Calculated properties

1. BaSrBiAt [R3m], (11-20) surface plane, 5.0 Å film: sX-LDA (remark: doubtful: it includes the strain energy of another functional's geometry) surface energy 0.45 J/m²
2. NbCoAs [Pnma], (010) surface plane, 5.6 Å film: vdW-DF2 (remark: doubtful: it includes the strain energy of another functional's geometry) surface energy 1.35 J/m²
3. VSn2 [P6422], (0001) surface, 7.3 Å film: HSEsol (remark: doubtful: it includes the strain energy of another functional's geometry) surface energy 0.61 J/m²
4. KGaH2 [Cmcm], (001) surface plane, 13.5 Å film: r2SCAN-L (remark: doubtful: it includes the strain energy of another functional's geometry) surface energy 0.59 J/m²
5. Ta2RuNiSi2 [R3m], (11-20) surface plane, 4.1 Å film: HISS (remark: doubtful: it includes the strain energy of another functional's geometry) surface energy 2.64 J/m²
6. FrGaSSe [P-1], (100) surface plane, 16.6 Å film: hybrid DFT (HSE06) surface energy 0.32 J/m²
7. TaW2Mo [P4mm], (110) surface plane, 6.7 Å film: hybrid DFT (HSE06) (remark: doubtful: it includes the strain energy of another functional's geometry) surface energy 3.58 J/m²
8. Ca6NiAs2 [P-62m], (10-10) surface plane, 20.4 Å film: DFT-LDA (remark: doubtful: it includes the strain energy of another functional's geometry) surface energy 0.57 J/m²
9. ordered Hf0.5Ti0.5N [R-3m], (11-20) surface plane, 9.3 Å film: DFT (PBEsol) surface energy 2.92 J/m²
10. Mg3ZnIn [C2/m], (110) surface plane, 8.1 Å film: PET-OMat-S (machine-learned potential) surface energy 0.61 J/m²
11. NiWO4 [P2/c], (010) surface, 16.9 Å film: hybrid DFT (HSE06) (remark: not the ground state) surface energy 0.92 J/m²
12. Fe5CoNi4 [P4/mmm], (110) surface plane, 7.0 Å film: r2SCAN+rVV10 (remark: doubtful: it includes the strain energy of another functional's geometry) surface energy 2.87 J/m²
13. Sc2Zr2N3 [C2/m], (001) surface plane, 16.3 Å film: r2SCAN+SOC (remark: doubtful: it includes the strain energy of another functional's geometry) surface energy 2.08 J/m²
14. BaAgF6 [C2/m], (010) surface plane, 3.8 Å film: DFT-LDA (remark: doubtful) surface energy 0.43 J/m²
15. MgNi4Ga3 [R-3m], (10-10) surface plane, 4.7 Å film: DFT (r2SCAN) (remark: doubtful: the cells may differ in a second way, such as a distortion that only some of them made, so their differences needn't come from the stated change) surface energy 1.36 J/m²
16. MgCN2 [Pnma], (010) surface plane, 8.1 Å film: DFT-LDA (remark: doubtful: it includes the strain energy of another functional's geometry) surface energy 0.96 J/m²